{"compound": "the gas-phase ligand exchange AlH(CH3)2 + AlI3 → AlH(CH3)I + Al(CH3)I2", "method": "ωB97X-D3(BJ)", "298 K reaction entropy at 1 bar [J/(mol K)]": 24.1, "vibrational zero-point term in Δ_rH [kJ mol⁻¹]": 1.6}
{"compound": "substitutional fluorine impurity (F_O) in low-density (4.75 g cm⁻³) amorphous InGaZnO4", "system": "average over 4 sites with 1 Ga and 1 Zn in the defect anion's first shell, ε_F at the CBM, chemical potentials ½E(F2) and ½E(O2)", "method": "HSE06", "remark": "a learned potential made the glass; not checked against measurements; some of its traps are shallow in r2SCAN, and may ionise in a larger cell", "formation energy at charge -1 [eV]": 0.03}
{"compound": "Ga-doped ZnO (P63mc, 2.78% of Zn sites substituted, 1.2×10²¹ cm⁻³)", "system": "periodically repeated neutral dopants, lattice constants fixed at the undoped r2SCAN values, no SOC", "method": "HSE06 on r2SCAN geometries", "remark": "not checked against measurements", "Fermi-surface band velocity as a fraction of the undoped band's, corrected for folding by the dopant superlattice": 1.02, "Fermi-surface spectral weight of the unfolded band [%]": 98, "Ga character of the band at the Fermi surface [%]": 2.3, "Fermi-surface band character from the original atom on the dopant site, before substitution [%]": 1.3}
{"compound": "CoSi (cobalt monosilicide)", "space_group": "P213, cubic", "system": "C replacing Si", "method": "r²SCAN", "relaxation volume in a 216-site supercell [Å3]": -2.8, "nearest defect atom–Co distance [Å]": 2.01, "off-centre displacement of the C defect atom from its site [Å]": 0.21, "Bader charge of the C defect atom [e]": -0.76}
{"compound": "interstitial H in amorphous Ga-Zn oxide (Ga:Zn = 1:1)", "system": "162-atom sample no. 3, Fermi level at the conduction band minimum, against ½H2", "method": "HSE06 (relaxed in HSE06)", "remark": "a learned potential made the glass; the activation energy is too high, to judge by measurements; the highest saddle's energy is only estimated", "sum of the lowest formation energy and the long-range migration barrier, charge +1 [eV]": 0.91}
{"compound": "TiN (titanium mononitride)", "space_group": "Fm-3m, cubic", "system": "under uniaxial strain perpendicular to (111), in-plane lattice parameters fixed", "method": "r²SCAN", "remark": "past the first instability in r2SCAN", "true tensile stress at 51% strain [GPa]": 101.6}
{"compound": "Ir(111) slab with a p(2×2) array of O adatoms in threefold fcc positions (¼ monolayer)", "system": "O atom (bonded to C; one of 6 alike) of intact adsorbed dicobalt hexacarbonyl tert-butylacetylene, surface concentration Γ = 0.98 nm⁻²", "method": "r2SCAN ΔSCF on r2SCAN+rVV10 geometries", "remark": "its lab check passed, but had no case like this; at best metastable, as a reacted form is lower; a charge-transfer final state, so the main line may lie higher", "O 1s binding energy (referenced to the Fermi level, calibrated to one measured line) [eV]": 533.25}
{"compound": "free-standing (110) slab of tetragonal (P42/nmc) HfO2 with 6 cation layers", "system": "indexed with a = 3.6 Å, b = 3.6 Å, c = 5.2 Å, coverage of 2 HCl per 26 Å² on each surface", "method": "r2SCAN on r2SCAN+rVV10 geometries", "remark": "not checked against measurements; it may have no barrier to the lower form; only metastable", "surface formation energy (mean of both faces, relative to the crystal and free HCl at 0 K) [J/m^2]": 0.0, "E − E_ref (ref.: bulk monoclinic P21/c with isolated HCl at 0 K) [meV per cation]": 159.8}
{"compound": "amorphous In-Ga-Zn oxide (In:Ga:Zn = 2:1:1)", "system": "O atom (bonded to 2 In and 1 Ga at 1.87 to 2.23 Å), defect-free, quenched sample 1", "method": "r²SCAN", "remark": "such values missed their lab check; a learned potential made the glass", "nuclear quadrupole coupling constant C_Q of ¹⁷O [MHz]": 4.18, "electric field gradient asymmetry parameter": 0.34}
{"compound": "AlH(CH3)I* → AlHI* + CH3* on Al-terminated Al3Ta(110)", "method": "rev-vdW-DF2", "remark": "the saddle has no imaginary mode on a rigid slab", "Al-C bond length in the transition state (breaking bond) [Å]": 3.49, "net QTAIM charge on the adsorbate in the transition state [e]": -1.31, "E_ZPE(TS) − E_ZPE(IS) [eV]": -0.04}
{"compound": "diamond cubic elemental silicon", "space_group": "Fd-3m, cubic", "system": "Sc interstitial defect, charge-state-specific ground-state geometry", "method": "HSE06", "remark": "the spin is unsure; a charge isn't stable at this strain", "charge transition level ε(+1/0) relative to the VBM at +2% biaxial strain in the (001) plane, most favorable defect orientation [eV]": 0.837}
{"compound": "oxygen vacancy near the a-SiO2/a-InGaZnO4 interface", "system": "a-SiO2 side, 3.2 Å from interface 1, site with 2 Si nearest neighbors, Fermi level at the valence band maximum of a-InGaZnO4, O2 molecule reference", "method": "r²SCAN", "remark": "one site in one model; includes a wider rearrangement of the stack; not converged with the cell's size; not checked against measurements", "formation energy of the defect with charge q = +2 [eV]": 1.21}
{"compound": "SiO2 on Si(001) under 1.5% biaxial tension", "system": "O atom (bonded to 2 Si at 1.61 to 1.62 Å with an angle of 156°; 3.7 Å from the defect's centre; 2.1 Å into the amorphous SiO2 from the interface) at a Si dangling bond (backed by three Si) (charge 0; spin moment 1 μB; 0.9 Å into the Si from the interface) in a stack", "method": "PBEsol ΔSCF on HSE06 geometries", "remark": "atoms' shifts narrowly missed their lab check; one small model of the interface; the mean of any spin-split line", "O 1s binding energy shift relative to the average inside the defect-free amorphous SiO2 [eV]": -0.12}
{"compound": "the reaction NH3* + F* → NH2* + HF* on Si-terminated NiSi2(111)", "method": "harmonic transition-state theory on RPBE//rev-vdW-DF2", "remark": "no saddle was found on the path", "log10 of the forward rate constant in s⁻¹ at 200 °C, per site at unit coverages": 2.8, "log10 of the forward rate constant in s⁻¹ at 300 °C, per site at unit coverages": 5.0, "log10 of the forward rate constant in s⁻¹ at 400 °C, per site at unit coverages": 6.2}
{"compound": "half-monolayer (2×1) phase of O in triply coordinated sites on Mo(110)", "system": "N atom (bonded to 2 C and Zr; one of 2 alike) of intact adsorbed Zr(NMe2)4, surface concentration Γ = 0.89 nm⁻²", "method": "RPBE ΔSCF on r2SCAN+rVV10 geometries", "remark": "its lab check passed, but had no case like this; partly dissociated, with a bond stretched by over 18%; the hole is probably overscreened in this small cell", "N 1s binding energy (referenced to the Fermi level, calibrated to one measured line) [eV]": 398.03}
{"compound": "4H-carborundum", "system": "Zr replacing Si, 4H phase, silicon k position, uncharged", "method": "HSE06", "remark": "from a small supercell, whose images affect the defect strongly", "minimum principal value of the onsite force-constant tensor Φ_ii of the zirconium atom [eV/Å²]": 22.5, "intermediate principal value of the onsite force-constant tensor Φ_ii of the zirconium atom [eV/Å²]": 27.8, "largest eigenvalue of the on-site force-constant matrix of Zr [eV/Å²]": 27.8}
{"compound": "alpha-quartz silicon dioxide", "space_group": "P3221, trigonal", "system": "complex formed by a F interstitial defect and F replacing O, charge -1, spin 1/2, about C1 symmetry, nucleus: O with 2 Si at 1.59 to 1.69 Å, 3.95 Å from the atom with the most spin", "method": "PBEsol on HSE06 geometries", "remark": "this charge is never the stable one", "isotropic hyperfine parameter a for ¹⁷O [MHz]": -6.54, "A_dip(¹⁷O) (A∥ = A_iso + 2A_dip) [MHz]": -1.16, "C_Q(¹⁷O) [MHz]": -5.26, "integrated spin magnetization in the atom's Voronoi volume [electrons]": 0.010}
{"compound": "amorphous In-Ga-Zn-O (In:Ga:Zn = 4:1:1)", "system": "O atom (bonded to 4 In; 3.11 Å from the defect) at an O vacancy (charge +2; the missing O was bonded to 4 In; nearest metals In at 2.2 Å, In at 2.2 Å, In at 2.7 Å, In at 3.4 Å and In at 3.7 Å)", "method": "r²SCAN", "remark": "not checked against measurements; a learned potential made the glass; includes a lasting rearrangement of the glass; without the cell's charged background, about 0.2 eV higher per unit of positive charge; with the core hole its sign may differ", "ΔE_B(O 1s, initial state) with respect to the pristine-film O average [eV]": 0.47, "initial-state O 1s core-level binding energy shift relative to the same atom in the defect-free structure [eV]": -0.25}
{"compound": "ε-Ti2N", "space_group": "P42/mnm", "system": "(111) top surface, current in that plane and perpendicular to [10-1], single crystal with fully diffuse surfaces", "method": "r2SCAN + a Boltzmann size-effect model", "remark": "not checked against measurements; its bulk resistivity comes from a calculation that missed its lab check", "resistivity of a 5 nm wide square wire at 295 K [micro-ohm cm]": 73.4, "resistivity of a 10 nm wide square wire at 295 K [micro-ohm cm]": 52.7, "resistivity of a 20 nm wide square wire at 295 K [micro-ohm cm]": 42.6}
{"compound": "H interstitial in amorphous In-Ga-Zn-O (In:Ga:Zn = 2:3:1)", "system": "+1 charge state, OH with O bonded to In×3 (2.15/2.24/2.39 Å), d(H···O) = 1.86 Å to the next O", "method": "r²SCAN", "remark": "a learned potential made the glass; this method's wavenumbers just missed their lab check", "O-H stretching frequency in the harmonic approximation [cm-1]": 3411, "O–H bond length [Å]": 0.981, "Bader charge of the hydrogen atom [e]": 0.61}
{"compound": "Sc-doped monoclinic Hf0.5Zr0.5O2 (P21/c) with Sc on 6.25% of cation sites and charge-compensating vacancies on 1.56% of O sites", "system": "film constrained in plane to the (001) net of the polar phase, biaxially strained by +3%, own lowest-energy orientation, alloy modeled by one Hf15Zr15Sc2O63 SQS", "method": "r2SCAN+rVV10", "average QTAIM atomic charge of Sc [e]": 2.12, "average QTAIM atomic charge of Hf [e]": 2.72, "average QTAIM atomic charge of Zr [e]": 2.68, "average QTAIM atomic charge of O [e]": -1.35}
{"compound": "Ru(0001) surface with a 1/4 ML p(2×2) oxygen adlayer in hcp hollow sites", "system": "surface O atom (bonded to Ru, and to Si of the adsorbate; 0.8 Å above the adsorbate-free surface's top heavy atom) beside reacted SiH2(NMe2)2 (split into C4H12N2Si (on O and Ru) and 2 × H (on Ru)), surface concentration Γ = 0.99 nm⁻²", "method": "RPBE ΔSCF on r2SCAN+rVV10 geometries", "remark": "its lab check passed, but had no case like this; other products may be lower", "O 1s binding energy (referenced to the Fermi level, calibrated to one measured line) [eV]": 529.34}
{"compound": "hydrogen-free silicon oxycarbide glass with 9 atomic percent carbon (simulated as Si42C10O64)", "system": "reaction Si-O + HCl → Si-Cl + H-O of one molecule with one Si-O bond, at one 1.65 Å bond picked for a low transition state, with the attacked Si bonded to 3 O and 1 C, and the leaving O to 2 Si at an angle of 92° to the bond, before the molecule comes", "method": "r2SCAN+rVV10", "remark": "the glass is a bond-switching model", "atoms-in-molecules (AIM) charge on the Si undergoing attack [e]": 3.14, "leaving O Bader charge [e]": -1.60}
{"compound": "the reaction Mo(NH3)(PF3)2* → Mo(NH2)(PF3)2* + H* on Mo/N-terminated β-Mo2N(001)", "method": "optB88-vdW//rev-vdW-DF2", "remark": "the same calculation in rev-vdW-DF2 missed its lab check", "energy barrier for the surface reaction from the adsorbed initial state [eV]": 0.94}
{"compound": "the reaction TiI4(g) + 4/3 Si3H8(g) → TiSi2(s) + 2 SiI2(g) + 16/3 H2(g)", "method": "RPBE//rev-vdW-DF2", "remark": "this method missed its lab check, putting depositions too far uphill", "ΔE_rxn (electronic) [eV]": 2.48, "reaction free energy at 200 °C with each gas at 1 bar [eV]": -0.47, "reaction free energy at 300 °C with each gas at 1 bar [eV]": -1.02, "reaction free energy at 400 °C with each gas at 1 bar [eV]": -1.57}
{"compound": "NH4⁺ in water", "system": "singlet", "method": "ωB97M-V/SMD//B3LYP-D4 with 12 explicit outer waters", "mean net charge of the outer water shell from IAO population analysis [e]": 0.18}
{"compound": "fluorinated anatase TiO2(101), with 5.2 terminal F and 5.2 bridging F per nm²", "system": "etch step *TiF2 + *O + HF(g) + H2O(g) → *TiF2-F + *O-H + H2O(g) (HF splitting its H-F bond over TiF2 and O, with H2O as the proton's relay), 1.16 nm² cell", "method": "HSE06-D3(BJ)//r2SCAN+rVV10", "remark": "not checked against measurements; a higher saddle may lie on the way; the product is barely a minimum; the saddle covers only a later part of the step; the saddle covers only part of the step", "reverse barrier height referenced to the adsorbed products [eV]": 0.02}
{"compound": "diamond (carbon)", "system": "substitutional Ge impurity, μ_i = μ_i(pure element) for every species", "method": "HSE06", "remark": "not checked against measurements", "formation energy (E_F = E_g/2) [eV]": 6.72, "favored charge state for the Fermi level at the gap center [e]": 0.00, "formation energy in the 0 charge state with the Fermi level at the valence band maximum [eV]": 6.72}
{"compound": "Cu (copper)", "space_group": "Fm-3m, cubic", "system": "self-supporting film (orientation (100), thickness 1.79 nm), number of atomic layers N = 10", "method": "RPBE on rescaled r2SCAN geometries", "remark": "not checked against measurements", "excess energy with respect to bulk at 0 K [eV/atom]": 0.102, "excess energy normalized by the nominal surface area at 0 K [J/m^2]": 1.22}
{"compound": "an O vacancy near the interface of SiO2 on Si3N4", "system": "0.2 Å into the amorphous SiO2 from interface 2, at a site bonded to 2 Si", "method": "HSE06", "remark": "one site in one model; a metastable level; the defect moves or rebonds away from this site; this method missed its lab check", "(+2/+1) charge transition level above the VBM of amorphous Si3N4 [eV]": 0.57, "trap level (+2/+1) below E_C of a-Si3N4 [eV]": 3.87, "(+2/+1) charge transition level above the VBM of amorphous SiO2 [eV]": 2.90, "trap level (+2/+1) below E_C of a-SiO2 [eV]": 4.57}
{"compound": "Ni2Si (dinickel silicide)", "space_group": "Pnma, orthorhombic", "system": "native Si interstitial, Si-Si dumbbell on the Si site, approximately along ⟨201⟩", "method": "r2SCAN + dilute-defect thermodynamics", "remark": "not checked against measurements", "apparent activation energy of defect formation at 300 °C in the perfectly stoichiometric compound [eV]": 4.82, "effective formation energy at 300 °C with 0.2 at.% excess Ni [eV]": 5.40, "effective formation energy at 300 °C with 0.2 at.% excess Si [eV]": 3.08}
{"compound": "the gas-phase dissociative ionization e⁻ + VH3 → VH2 + H⁺ + 2 e⁻", "method": "ωB97M-V//ωB97X-D3(BJ)", "remark": "not checked against measurements", "thermochemical onset at 0 K [eV]": 15.65}